Simulation summary

| Crystal | Case | Functional | Remark | Isotropic ¹⁷O hyperfine coupling [MHz] | Principal ¹⁷O hyperfine value (smallest in size) [MHz] | Principal ¹⁷O hyperfine value (middle in size) [MHz] | Principal ¹⁷O hyperfine value (largest in size) [MHz] |
|---|---|---|---|---|---|---|---|
| amorphous InGaZnO4 of low density (4.75 g/cm³) | O atom (neighbours Zn at 1.83 Å (which has 3 O), In at 2.16 Å (5 O), In at 2.21 Å (5 O); 3.89 Å from the defect) at an O vacancy (charge +1; the missing O was bonded to 3 In and 1 Ga; nearest metals In at 2.3 Å, Ga at 2.3 Å, In at 2.4 Å, In at 2.5 Å and In at 3.6 Å) | r2SCAN | not checked against measurements; a learned potential made the glass; this form is never the stable one in HSE06 | -30.7 | -16.9 | -17.2 | -57.9 |